- magnesium hafnium nitride MgHfN2 in #141: evGW0 from r2SCAN least direct gap by evGW0 2.02 eV